At the r²SCAN level, a zinc atom occupying an aluminum lattice site in TiCu2Al [No. 225] (1 in 8) shows a substitution energy E_sub of 0.44 eV.
According to MACE-MPA-0 (machine-learned potential), Fe5Pt3Pd2 [No. 123] has a Hill shear modulus of 80.24 GPa, a Hill Young's modulus EH of 210.4 GPa, a C11 of 346.8 GPa, a C12 of 91.30 GPa, a C13 of 146.8 GPa and a C33 of 221.3 GPa.